Simulation summary

formula	symmetry	functional	atomic volume [A^3/atom]
NiSrO<sub>3</sub>	#15	r2SCAN+U+rVV10	11.4